DFT results

Within DFT-PBE, a two-dimensional structure of GaN (gallium(III) nitride) is found to have an ionization potential of 5.29 eV.
Within DFT-PBE, a sheet of GeSSe (+0.8% biaxial strain in its plane) (remark: doubtful) is found to have an ionization potential of 5.90 eV.
Within DFT-PBEsol, a two-dimensional structure of AlBP2 is found to have an ionization potential of 5.31 eV.
Within DFT (LDA), a two-dimensional structure of CdBr2 (cadmium(II) bromide) (on the lattice of CdCl2) is found to have an ionization potential of 7.17 eV.